## the reaction Ir(CH2CH)(C2H4)(acac)* → Ir(C2H4)(acac)* + CH2CH* on Ir(100), acac: acetylacetonate
rev-vdW-DF2 results
stretched Ir-C bond length in the TS geometry (bond breaking): 2.55 Å
transition-state imaginary-mode wavenumber with immobile slab atoms, sign dropped: 244 1/cm
net Bader charge of the adsorbate at the transition state: -0.44 e
change in forward activation energy on including zero-point energy: -0.06 eV